| crystal | space group | case | theory | computed largest E_g near the Fermi energy [eV] | computed highest occupied to lowest unoccupied eigenvalue gap [eV] |
|---|---|---|---|---|---|
| LiAgAl2Se4 | I-4 | neutral Se vacancy, 32-atom cell | DD-PBE0 | 3.255 | 3.255 |